{"compound": "O15Ti8", "space_group": "P-1", "system": "N-on-O substitution (N_O) (site 14 of 15), 1 of 30 replaced", "method": "DFT-HSE06", "net spin moment of the cell [μB]": 3, "largest spin moment on one atom [μB]": 0.519}